Computed values

Li₃AgSi₂O₆ (P2₁, no. 4) (using the Li₃AgGe₂O₆ cell parameters) was studied in WC, where its calculated direct band gap equals 2.300 eV.
PbO (Imm2, no. 44) (+1.6% equibiaxial strain in (001), other strain components zero) was studied in r2SCAN, where its total energy per atom referenced to zero strain equals 2.629 meV per atom and its average in-plane normal stress (+ tensile, − compressive) equals 1.515 GPa.
Within PET-OMat-S+D3(BJ) (machine-learned potential), In₅P₂Sb₃ (I4̄m2, no. 119) is found to have a lowest zone-center optical phonon frequency (negative if imaginary) of 31.60 cm⁻¹.
TiNb2Mo (Fm-3m) was studied in PET-OMAD-S (machine-learned potential), where its G_VRH equals 32.36 GPa, its E_Hill equals 90.93 GPa, its stiffness matrix element C11 equals 214.2 GPa, its stiffness matrix element C12 equals 131.7 GPa, its stiffness matrix element C44 equals 27.49 GPa and its Poisson's ratio νH in the Hill approximation equals 0.405.
Al₂PSb (R3m, no. 160) (+2.4% equibiaxial strain in (0001), other strain components zero) was studied in HSE06, where its calculated band gap Eg equals 0.92 eV.
Within r2SCAN+rVV10, PbGe2SeTe2 (P3m1) is found to have a me* of 0.22 m_e.
Within HSE06+BSE, SrMg₂P₂O₈ (R3̄, no. 148) is found to have an EB of the lowest-lying direct exciton of 0.800 eV and a refractive index at λ = 589 nm from the Bethe–Salpeter equation of 1.724.
Zr₂GeSnO₈ (I4̄, no. 82) was studied in PBEsol, where its me* equals 0.59 m_e.